Computed values

* Cs1 Ta1 Te3 (space group #194): r²SCAN+rVV10 field gradient Vzz at Ta -13.44 10²¹ V/m², asymmetry η of the gradient at Ta 0.00, frequency of ¹⁸¹Ta's highest NQR line 220.7 MHz, quadrupole coupling of ¹⁸¹Ta 1030.1 MHz
* Ge1 Ta2 (space group #140), element: Ta: r²SCAN+rVV10 field gradient Vzz at Ta 12.75 10²¹ V/m², asymmetry η of the gradient at Ta 0.90, quadrupole coupling of ¹⁸¹Ta 977.33 MHz, frequency of ¹⁸¹Ta's highest NQR line 191 MHz
* Ni1 Pt2 Ta1 (space group #139), element: Ta: r²SCAN+rVV10 field gradient Vzz at Ta -7.86 10²¹ V/m², asymmetry η of the gradient at Ta 0.00, quadrupole coupling of ¹⁸¹Ta 602.78 MHz, frequency of ¹⁸¹Ta's highest NQR line 129.17 MHz
* Ta1 Te4 (space group #130): r²SCAN+rVV10 field gradient Vzz at Ta -19.74 10²¹ V/m², asymmetry η of the gradient at Ta 0.00, frequency of ¹⁸¹Ta's highest NQR line 324.3 MHz, quadrupole coupling of ¹⁸¹Ta 1513.2 MHz